{"formula": "CoGaMnW", "sg": "I4/mmm", "xc": "MACE-MPA-0 (machine-learned potential)", "remark": "doubtful: the cell and its end members may not have kept one structure", "enthalpy of mixing ΔH_mix from the P4/mmm end members WCo2Ga and WMn2Ga [meV atom⁻¹]": 14.58}